Calculated properties

r2SCAN+rVV10 predicts that single Cd atom on freestanding 1T-ZrS2 monolayer with one S vacancy in the top S layer (adsorption from the upper side, relaxed) has a Bader charge of Cd of 0.17 e and a shortest Cd-Zr distance of 3.19 Å.

r2SCAN gives the Ga_i-Cd_Ga associate in α-gallium nitride (charge 0, atom: Cd with 4 N at 2.12 to 2.29 Å and 1 Ga at 2.71 Å, part of the defect) a Bader charge of Cd (ground state) of 0.96 e.

r2SCAN+rVV10 gives individual Cd atom on a free-standing 1H-WS2 membrane with a defect cut from its upper face by removing one W and three S atoms bonded to it (adatom site after deposition from below) a Bader charge of Cd of 0.54 e, a Hirshfeld moment of Cd of 0.00 μB, a net spin moment of 0.0 μB, a shortest Cd-S distance of 2.60 Å and a shortest Cd-W distance of 2.85 Å.

r2SCAN predicts that the H_i-Cd_Ga associate in 3C-gallium phosphide (charge 0, atom: Cd with 1 H at 1.99 Å and 3 P at 2.44 Å, part of the defect) has a Bader charge of Cd (ground state) of 0.57 e.